Computed values

| Formula | Space group | Case | Functional | Voronoi spin population of the atom [electrons] |
|---|---|---|---|---|
| monoclinic HfO2 | P21/c | Al on Hf's site next to W on Hf's site, charge 0, spin 1/2, about C1 symmetry, nucleus: W with 7 O at 1.93 to 2.20 Å, part of the defect and with the most spin | DD-PBE0 on HSE06 geometries | 0.742 |
| 3C-CSi | F-43m | substitutional Mn impurity at the Si site, 3C polytype, charge 0, spin 3/2, about Cs symmetry, nucleus: Si with 4 C at 1.88 to 1.89 Å, 3.09 Å from the atom with the most spin, mean of 2 alike, the higher in isotropic coupling's size of 2 such | PBEsol on HSE06 geometries | 0.018 |